DFT-PBE run on monoclinic Ta2VRu3 (space group C2/m) finished: net spin moment = 0.00 Bohr magnetons per atom
DFT-PBE run on monoclinic AgAsS2 (space group Pc) finished: net spin moment = 0.00 Bohr magnetons per atom
DFT-r2SCAN run on hexagonal SrAlSn (space group P6_3/mmc) finished: net spin moment = 0.00 Bohr magnetons per atom
DFT-r2SCAN run on Ra2YGaTe5 (space group P-1) finished: net spin moment = 0.00 Bohr magnetons per atom
HSEsol run on AgHg2InTe4 (space group I-4) finished: net spin moment = 0.00 Bohr magnetons per atom
DFT-PBE run on cubic cesium iodide (space group Fm-3m) finished: net spin moment = 0.00 Bohr magnetons per atom
DFT-PBE run on hexagonal lanthanum dibromide (space group P6_3/mmc) finished: net spin moment = 0.33 Bohr magnetons per atom
r2SCAN+U run on orthorhombic Ni2PtO4 (space group Imma) finished: net spin moment = 0.00 Bohr magnetons per atom
r2SCAN+U run on monoclinic NaMnVO4 (space group Cc) finished: net spin moment = 0.00 Bohr magnetons per atom
DFT-r2SCAN run on orthorhombic W3MoB4 (space group Pmm2) finished: net spin moment = 0.00 Bohr magnetons per atom
r2SCAN+rVV10 run on rhombohedral KCd4As3 (space group R-3m) finished: net spin moment = 0.00 Bohr magnetons per atom
r2SCAN+U run on tetragonal Sr5La2Mn2O10 (space group I4/mmm) (remark: the magnetic order is undecided) finished: net spin moment = 0.42 Bohr magnetons per atom
DFT-HSE06 run on monoclinic KMnO2 (space group P2_1/m) finished: net spin moment = 0.00 Bohr magnetons per atom
DFT-PBE run on tetradymite (Bi2Te2S) finished: net spin moment = 0.00 Bohr magnetons per atom
DFT-r2SCAN run on orthorhombic LaOsO4 (space group Cmc2_1) finished: net spin moment = 0.00 Bohr magnetons per atom
DFT-r2SCAN run on tetragonal KEuMn2O6 (space group P4/mmm) (remark: the magnetic order is undecided) finished: net spin moment = 0.60 Bohr magnetons per atom